A P atom occupying an Al lattice site in α-aluminum(III) oxide (charge +1, spin 1/2, about C3 symmetry) was studied in r2SCAN on HSE06 geometries (remark: this charge is never the stable one), where its net spin on all the Al atoms equals 0.02 electrons, its net spin on all the O atoms equals 0.50 electrons and its net spin on all the P atoms equals 0.48 electrons.